DFT results

When β-GaSe (P63/mmc) (ε_biax = +1.6% in the (0001) plane) is calculated with r2SCAN+D3(BJ), the energy relative to the unstrained cell is 4.405 meV/atom and the mean in-plane stress, positive in tension is 1.898 GPa.
We ran GGA-PBEsol on HfTiO4 (P-4m2) and found that its volume is 10.3 Å³ per atom.
When Cd3Zn3S5Se (P3m1) is calculated with WC, the hole mass (harmonic mean over directions) is 0.330 m_e.
When ZrTiSi2 (Pmmm) is calculated with GGA-PBEsol, the density of states within about 0.2 eV of the Fermi level is 0.509 states/eV per atom and the mean Fermi velocity is 4.666 10⁵ m/s.
We ran GGA-PBEsol on AlB4N5 (R3m) and found that its hole mass (harmonic mean over directions) is 0.977 m_e.
When SrAl2ZrO6 (P4/mmm) is calculated with LAK, the theoretical band gap is 2.21 eV.
When RbCaBr2I (Pmma) is calculated with AM05, the volume is 38.8 Å³ per atom.
We ran r²SCAN on TaW5N6 (Pm) (ε_biax = +0.8% in the (001) plane) and found that its density of states within about 0.4 eV of the Fermi level is 0.444 states/eV per atom, its energy relative to the unstrained cell is 2.294 meV/atom and its mean in-plane stress, positive in tension is 4.616 GPa.
When GeAs2CSe5 (P3m1) is calculated with rev-vdW-DF2, the density is 5.638 g/cm³, the mean distance to the nearest neighbour is 2.604 Å, the lattice constant a is 3.744 Å, the lattice constant c is 15.27 Å and the mean distance from the Se site to its first shell of neighbours is 2.655 Å.
We ran MACE-MPA-0 (machine-learned potential) on Cu2LiScF6 (Fm-3m) (at 6 GPa) and found that its volume is 11.5 Å³ per atom.
When Li2Pt7Pd7 (C2) (ε_biax = +1.5% in the (001) plane) is calculated with GGA-PBEsol, the volume is 14.6 Å³ per atom.
We ran r2SCANh on Tl3TaSe4 (I-43m) (same cell size and shape as Tl3VSe4) and found that its theoretical smallest direct gap is 2.593 eV.